Computed values

CsRbNi$_9$In$_{11}$ (space group P$\bar{3}$m1, No. 164) by r2SCAN+rVV10 -> total magnetic moment per atom 0.00 μB/atom
Ba2Cu3Ag14 (space group R-3m) by DFT (r2SCAN) -> total magnetic moment per atom 0.00 μB/atom
Ruddlesden–Popper Sr$_3$Ti$_2$O$_7$ (space group I4/mmm, No. 139) by hybrid DFT (HSE06) -> total magnetic moment per atom 0.00 μB/atom
BiTa$_3$O$_9$ (space group P2$_1$/m, No. 11) by r2SCANh -> total magnetic moment per atom 0.00 μB/atom
Ca$_4$Y$_2$InO$_4$ (space group I4/mmm, No. 139) by DFT (r2SCAN) -> total magnetic moment per atom 0.00 μB/atom
GeSb6Te (space group Pm) by r2SCAN+rVV10 -> total magnetic moment per atom 0.00 μB/atom
ScTiC (space group R$\bar{3}$m, No. 166) by DFT (r2SCAN) -> total magnetic moment per atom 0.00 μB/atom
La$_2$Rh$_2$Au (space group Cmmm, No. 65) by DFT (r2SCAN) -> total magnetic moment per atom 0.00 μB/atom